Calculations on F9FeGa2 in P-3m1 with r2SCAN+U yield a volume of 13.7 Å³/atom.

With r²SCAN, we obtain for CsO2Sc in Cmce a formation energy of -2.86 eV/atom.

Calculations on CrI6V in P-31m with r2SCAN+rVV10 (remark: the magnetic order is undecided) yield a largest atomic moment of 3.05 μB, a magnetisation of 0.21 T and a lead of parallel spins over the best other order of 1 meV per magnetic atom.

With r2SCAN+U+rVV10, we obtain for LiMnSi2O6 in Cmce a formation energy of -2.69 eV/atom.

Calculations on Cl5KMnTl2 in P4/mmm with r2SCAN+rVV10 yield a formation energy of -1.59 eV/atom.

With r²SCAN, we obtain for Z-phase CrNTa in P4/nmm a volume of 11.1 Å³/atom.

With LDA against the same mixture, we obtain for Ra(N3)2 in C2/c (compare: mixture) an energy in LDA above the mixture of its competing phases of -45 meV per atom.

With HSE, we obtain for Ba3MgSi2O8 in P-3m1 a calculated band gap of 6.57 eV.